First-principles data

r2SCAN run on Al4Co3Fe (No. 123) finished: r.m.s. amplitude of thermal vibration of Fe along the c-axis at T = 298 K = 0.059 angstrom, rms thermal displacement of Fe atoms normal to the c axis at 298 K = 0.066 angstrom, r.m.s. amplitude of thermal vibration of Co along the c-axis at T = 298 K = 0.060 angstrom, rms thermal displacement of Co atoms normal to the c axis at 298 K = 0.057 angstrom, r.m.s. amplitude of thermal vibration of Al along the c-axis at T = 298 K = 0.066 angstrom, rms thermal displacement of Al atoms normal to the c axis at 298 K = 0.062 angstrom
r2SCAN run on Ba2FN2 (No. 15) finished: root-mean-square displacement of barium atoms along a at 298 K = 0.106 angstrom, b-axis RMS displacement of Ba at 298 K = 0.110 angstrom, r.m.s. amplitude of thermal vibration of Ba along the c-axis at T = 298 K = 0.102 angstrom, root-mean-square displacement of nitrogen atoms along a at 298 K = 0.113 angstrom, b-axis RMS displacement of N at 298 K = 0.107 angstrom, r.m.s. amplitude of thermal vibration of N along the c-axis at T = 298 K = 0.102 angstrom